{"formula": "NaPaSe2S", "sg": "Cmcm, #63", "xc": "r2SCAN+rVV10", "formation energy [eV per atom]": -1.55}
{"formula": "FrAcPo2", "sg": "R-3m", "xc": "r2SCAN shifted to the HSE06 gap+SOC", "n∞": 2.60, "optical dielectric constant": 6.74, "optical constant n at 589 nm": 3.16, "long-wavelength birefringence": 0.115, "birefringence at 589 nm": 0.314, "photon energy hν at the 1 per micron onset of direct absorption [eV]": 1.67}
{"formula": "Be3(AsO4)2", "sg": "C2/c, #15", "xc": "r²SCAN", "r2SCAN gap without SOC [eV]": 5.12}
{"formula": "CaAg2Ga6", "sg": "Immm, #71", "xc": "r²SCAN", "bare Drude plasma energy [eV]": 4.85, "lowest of the three principal unscreened plasma energies [eV]": 4.49, "position of the lowest plasmon resonance [eV]": 13.03, "LSPR quality factor −ε′/ε″ (λ = 633 nm)": 0.14, "solar energy absorption of an opaque layer [%]": 37, "daylight transmittance of a 10 nm film [%]": 16}
{"formula": "Sc2NiPt2Cu", "sg": "Ibam", "xc": "r²SCAN", "(ρλ)_max (worst transport axis) [×10⁻¹⁶ Ω m²]": 22.6}
{"formula": "C9H21P", "sg": "P-1, #2", "xc": "r2SCAN+rVV10", "E(VB) − E(VB−1) [eV]": 0.04}
{"formula": "Sr2Ag3Ga5", "sg": "P-4m2, #115", "xc": "r²SCAN", "real part of the dielectric function at 633 nm": -8.6, "dielectric loss factor ε″ at 633 nm wavelength": 17}
{"formula": "Hf3GeAs2", "sg": "Immm, #71", "xc": "r²SCAN", "electronic density of states N(EF) with SO coupling [per eV per atom]": 0.40}